First-principles data

With SOGGA, we obtain for CsTlLi2Br4 (I-42m) a polycrystalline shear wave velocity of 1.243 km s⁻¹ and a Debye temperature ΘD from the average sound velocity of 130.3 K.
In the lab, unstrained PbO2 (β, P42/mnm) shows an optical gap of 1.7 eV. With PBEsol, we obtain for β-PbO2 (P42/mnm) (-0.5% biaxial strain in the (110) plane) a calculated bandgap energy of 0.0 eV.
With PET-OMat-S (machine-learned potential), we obtain for Pd8Zn2Sb (palladium zinc antimonide) (C2/m) a volume of 16 Å³/atom.
Calculations on Ba2CuFeO3S (P4/nmm) (-3.6% biaxial strain in the (100) plane) with PBEsol yield a R at 589 nm of 24.07 %, an index of refraction n for 589 nm light of 2.894, an absorption index k at 589 nm of 0.287, an index of refraction n for 193 nm light of 2.099 and an absorption index k at 193 nm of 1.105.